Task: estimate the OFR2 result for FeBi2 (I4/mcm) (FM configuration).
Answer: density of states within about 0.4 eV of the Fermi energy 0.774 states/eV per atom, near-E_F spin polarization -54.43 % and maximum local spin moment 2.553 Bohr magnetons

Q: What does r2SCAN give for Ti2NbNi3Cu3Al3 (Imm2) (external pressure of 5 GPa)?
A: The density of states within about 0.4 eV of the Fermi energy is 0.340 states/eV per atom.